Q: What does N12 give for TlInTi$_2$O$_7$ [C2, no. 5] (remark: doubtful: it includes the strain energy of another functional's geometry)?
A: The energy of mixing from In2Ti2O7 and Tl2Ti2O7 in the C2/m structure is -0.330 meV/atom.